| Compound | System | Functional | Shortest Sb–Si distance around Sb (×4) [Å] | Stretching force constant between antimony and each of its 4 nearest silicon atoms [eV/Å²] |
|---|---|---|---|---|
| silicon (Si) | substitutional antimony impurity, charge +1 | GGA-PBEsol | 2.56 | 7.2 |
| 3C-silicon carbide | antimony-for-carbon substitution, charge +1 | GGA-PBEsol | 2.31 | 17.4 |